Simulation summary

Co diffusion along the Σ13 (510)[001] symmetric tilt grain boundary in fcc Cu was studied in DFT-r2SCAN (remark: this method missed its lab check), where its energy of the substitutional Co above the most stable state of Co there equals 0.00 eV, its energy of the pair of substitutional Co and a vacancy on Cu sites above the most stable state of Co there equals 0.30 eV and its energy of the Co interstitial or interstitialcy above the most stable state of Co there equals 0.32 eV.